Within r2SCAN, the (110) facet of Pd4AuSn [C2/m] (14.2 Å slab) is found to have a workfunction of 4.68 eV.